Calculated properties

Mo₁₅Co (No. 221), substitutional Ta impurity at the Mo site (site 4 of 4), 1 in 30 by r²SCAN → N(E) within ~0.4 eV of EF 0.641 states/eV per atom, spin polarization ratio near the Fermi energy 6.23 %, total spin moment per cell 4.625 μ_B, maximum local spin moment 1.876 μ_B
BaTiN₂ (No. 129), neutral Ti vacancy, 32-atom cell by optB88-vdW (remark: doubtful: the moment doesn't fit the electron count, so bands are partly filled on this k-mesh) → total spin moment per cell 0.667 μ_B, maximum local spin moment 0.638 μ_B
InGaNSb (Pmn21), (100) surface, 11.5 Å film by HSE → E_vac − E_CBM 4.16 eV
Fe₂Pd₆Ag, (001) thin film, about 8 Å thick (on the ordered crystal's own axes), with Mn for the outermost Fe by HSE12s → E_vac − EF 3.86 eV
SrB₆ (110) surface (No. 221), 8.9 Å film by GGA-PBEsol → surface energy per unit area 3.04 J/m²
Zr2Sb (I4/mmm), (100) surface, 10.2 Å film by HSE → calculated band gap 0.00 eV
UCuSb2 (P4/nmm) by GGA-PBEsol → magnetic moment per atom 0.58 Bohr magnetons per atom
La3Rh9B2Ge (P-3m1), neutral Rh vacancy (14-fold site), 30-atom cell, from the pure elements by r²SCAN → ΔEf 0.96 eV
Cs5H4Br (C2/m), (110) surface, 13.0 Å film by r²SCAN → VBM depth below vacuum 3.09 eV
ScBiSe (110) surface (No. 129), 10.8 Å film by r²SCAN → mean nearest-neighbor separation 2.768 Å, extent of the slab's atomic coordinates along the surface normal 8.635 Å, shortest interatomic contact 2.566 Å
Cd₂Ge₂P₃As (No. 5) by r²SCAN → me* 0.08 m_0
GaAlP₂ (112̄0) surface (No. 166), 5.8 Å film by HSE → VBM depth below vacuum 5.37 eV